ordered YSi₁.₅Ge₁.₅ in C2/m, monoclinic (2/2 SL) was studied in AM05, where its N(E) within ~0.4 eV of E_F equals 0.354 states/eV per atom.
CuAgP₂N₄ in P222₁, orthorhombic (2/2 SL) was studied in DFT (PBEsol), where its mean atomic volume equals 10.2 Å3/atom.
Within DFT (r2SCAN), Mg₄RhNiAuAg in R3m, rhombohedral (1/1 SL) is found to have a ΔE_f of -0.35 eV atom⁻¹.
NbNiPd in Pmmm, orthorhombic (1/1 SL) was studied in SevenNet-l3i5 (machine-learned potential), where its Hill shear modulus equals 51.88 GPa, its E_Hill equals 143.2 GPa, its Hill-averaged Poisson ratio equals 0.380, its longitudinal sound velocity v_l (polycrystalline) equals 5.229 km s⁻¹, its aggregate shear-wave velocity V_S equals 2.300 km s⁻¹ and its Debye characteristic temperature from elastic data equals 316.6 K.